r²SCAN run on amorphous In-Zn-O with In:Zn = 1:1, O atom (bonded to 2 In and 2 Zn; 3.37 Å from the defect) at interstitial H (charge -1; as H on metal; nearest metals In at 2.0 Å, In at 2.0 Å, Zn at 2.8 Å, In at 2.9 Å and In at 3.8 Å) (remark: not checked against measurements; a learned potential made the glass; usually not the lowest form at this charge; without the cell's charged background, about 0.2 eV higher per unit of positive charge; with the core hole its sign may differ) finished: O 1s XPS binding energy shift (initial-state approximation) referenced to the mean of all O sites in the defect-free film = 0.34 eV, initial-state O 1s core-level binding energy shift relative to the same atom in the defect-free structure = 0.01 eV
r2SCAN+rVV10 with spin–orbit coupling run on Ir on Pt's site in free-standing monolayer 1T-PtSe2 (remark: such values missed their lab check) finished: E(+/0) - E_VBM = -0.30 eV, donor ionization energy (+/0) = 1.70 eV, absolute (+1/0) transition level (vacuum level = 0) = -6.05 eV, acceptor ionization energy (0/-) = 0.48 eV, E_CBM - E(0/-) = 0.91 eV, absolute (0/-1) transition level (vacuum level = 0) = -5.27 eV
r2SCAN+rVV10 run on BCl3 adsorbed on fluorinated rutile SnO2(110), with 4.7 terminal F and 4.7 bridging F per nm², coverage 0.78 per nm², intact (remark: at best metastable, as a reacted form is lower in r2SCAN+rVV10) finished: substrate deformation energy E_def,sub = 0.01 eV, molecular deformation energy on adsorption = 0.01 eV, interaction energy between the distorted adsorbate and distorted surface = -0.44 eV, nonlocal dispersion contribution to the adsorption energy = -0.26 eV, change in zero-point energy upon adsorption = 0.01 eV, highest adsorbate harmonic frequency = 957 cm-1
r2SCAN+rVV10 run on SbEt3 adsorbed on hydroxylated α-Al2O3(0001), with 15.3 bridging OH per nm², associative (non-dissociative) adsorption at 0.73 nm⁻² finished: substrate deformation energy E_def,sub = 0.03 eV, molecular deformation energy on adsorption = 0.03 eV, interaction energy between the distorted adsorbate and distorted surface = -0.77 eV, nonlocal dispersion contribution to the adsorption energy = -0.43 eV
rev-vdW-DF2//r2SCAN+rVV10 run on a-SiO2 carrying 1.4 free OH nm⁻², ligand transfer O* + SF4 → O-SF3* + F*, which hands F to a top Si atom (originally bonded to 4 O), 1.45 nm^2 surface supercell (remark: not checked against measurements; one patch of a glass that a learned potential made; the site is in a strained three-membered ring; the surface is metastable, as it has a lower form) finished: energy of adsorption before the reaction step (negative if bound) = -0.43 eV
LAK + Boltzmann transport run on L12 Al3Lu(111) with one adsorbed F atom per cell, 120 Å² surface cell (remark: the same calculation in r2SCAN missed its lab check on pure metals) finished: degree of diffuse electron scattering, 1 - p (0 when purely specular) = 0.683, thickness-normalized surface resistivity contribution, Δρ·t per surface, thick film = 15.11 μΩ cm nm, diffuse scattering cross section per defect = 4.8 Å², defect-induced increase in the resistivity-thickness product, scaled to a defect density of 1 nm⁻² = 1.06 μΩ cm nm
HISS run on an O vacancy near the interface of Al2O3 on 4H-SiC(0001), 3.4 Å into the amorphous Al2O3 from interface 1, the Si face, (0001), of 4H-SiC against Al2O3, at a site bonded to 3 Al, Fermi level at the VBM of 4H-SiC, against O2 molecules (remark: one site in one model; includes a wider rearrangement of the stack; not converged with the cell's size; not checked against measurements) finished: ΔH_f (q = +1) = 5.91 eV
HSE06 on r2SCAN+rVV10 geometries run on a free-standing (001) film of 6 cation layers cut from tetragonal (P42/nmc) Hf0.5Zr0.5O2, indexed on a 3.6 × 3.6 × 5.2 Å cell, Hf and Zr in alternate planes, with 1 × (O added as a peroxide) on each face per 26 Å² cell (remark: not checked against measurements) finished: surface energy per unit area (mean of both faces, relative to the crystal and free O2 at 0 K) = 1.45 J m-2, relative energy (references: bulk monoclinic P21/c and free O2, 0 K) = 510.2 meV per cation, energy of the parent bulk crystal relative to the bulk monoclinic (P21/c) phase = 124.3 meV per cation, energy of the peroxide-bearing film minus that of the bare film and the O2 consumed, per added O = 0.238 eV, absolute vacuum-level difference between the two surfaces = 0.00 eV, ionisation energy change ΔIE from the bare film (bulk band-edge reference, two-face average) = 0.01 eV
RPBE run on Cl at the fcc Cu Σ19(331)[1-10] symmetric tilt grain boundary, solute coverage of one atom per 1.11 nm² (remark: the same calculation in r2SCAN missed its lab check) finished: energy change on moving the solute from a substitutional site in bulk Cu to the most stable segregation site = -0.87 eV
PBE0-D3(BJ)//ωB97X-D3(BJ) run on the gas-phase ion-pair formation e⁻ + WF5(NH2) → WF4(NH2)⁺ + F⁻ + e⁻ (remark: not checked against measurements) finished: thermochemical onset at 0 K = 9.53 eV
rev-vdW-DF2 run on Mo((CH3)3CN)(N(CH3)2)2 adsorbed on Mo(111) finished: shortest bond between an Mo atom of the adsorbate and an Mo atom of the surface = 2.65 Å, shortest adsorbate-to-substrate N–Mo bond distance = 1.97 Å, r_max(C–C), adsorbate-internal bonds = 1.54 Å, longest Mo–N bond in the adsorbed species = 2.22 Å, longest C–N bond in the adsorbed species = 1.48 Å
scalar-relativistic LDA run on free pair of neutral iodine and barium atoms, lowest state found, referenced to the free atoms (remark: not checked against measurements) finished: interaction energy at a separation of 2.4 Å = -1.495 eV, interaction energy at a separation of 2.6 Å = -3.148 eV
r²SCAN run on amorphous InGaZnO_x (In/Ga/Zn molar ratio 1/2/1), Ga atom (bonded to 4 O; 2.65 Å from the defect) at interstitial H (charge -1; as H on metal; nearest metals Ga at 1.5 Å, Ga at 2.7 Å, In at 2.8 Å, Ga at 3.0 Å and Ga at 3.0 Å) (remark: not checked against measurements; a learned potential made the glass; usually not the lowest form at this charge; includes a lasting rearrangement of the glass; without the cell's charged background, about 0.2 eV higher per unit of positive charge; with the core hole its sign may differ) finished: Ga 1s XPS binding energy shift (initial-state approximation) referenced to the mean of all Ga sites in the defect-free film = -0.19 eV, initial-state Ga 1s core-level binding energy shift relative to the same atom in the defect-free structure = 0.10 eV
HSE06 on r2SCAN geometries run on MoC (space group P-6m2, hexagonal), vacancy-assisted aluminum migration, substituting for Mo, as a complex with a vacant Mo site (remark: not checked against measurements; a hybrid on so coarse a k-mesh is unreliable in a metal; activation energies built on it missed their lab check) finished: migration energy in the (001) plane = 2.44 eV
r²SCAN run on interstitial H at the metastable form of the coincidence interface of Si-terminated NiSi2(111) with N-terminated TiN(111), lowest-energy site, one solute atom per 0.88 nm², 7:12 surface unit cell match, twist angle 10.9°, TiN strain -2.8% and -2.8% (remark: an idealized interface, with no sites tried inside the TiN; the clean interface may be only metastable) finished: shortest H-N distance from the solute = 1.04 Å, net Bader charge of the H solute = 0.36 e, Voronoi cell volume of the H solute = 10.0 Å³
HISS run on 4H-SiC (space group P63mc), Cu on Si's site, on the hexagonal site of Si, net spin 2 μB at charge -1 and 1 μB at charge -2 (remark: such barriers missed their lab check, and real ones can be far lower) finished: activation barrier for capture of an electron at charge -1, Marcus model = 1.38 eV